BaSrAg4Sn2S4Se4 (space group P2)
functional: HSE06
BaAg2SnS2Se2–SrAg2SnS2Se2 mixing energy (C2 endmembers as reference): 0.214 meV/atom